Simulation summary

orthorhombic La2Si2I (Imma) was studied in r2SCAN+rVV10, where its 5p orbital population per I atom (occupied states) equals 5.3 and its EF-referenced center of mass of the occupied I 5p partial DOS equals -4.55 eV.
SrMnNiAs2 (I-4m2) was studied in r2SCAN meta-GGA, where its magnetization equals 0.36 T and its spin polarization at the Fermi level equals 72 %.
trigonal La3TeS2 (P-3m1) was studied in r2SCAN+rVV10, where its R(450 nm) equals 17 %, its R(550 nm) equals 15 %, its R(633 nm) equals 45 % and its R(650 nm) equals 51 %.
monoclinic Rb3Sc2ThTe6 (C2/m) was studied in r2SCAN+rVV10, where its formation energy equals -1.4 eV atom⁻¹.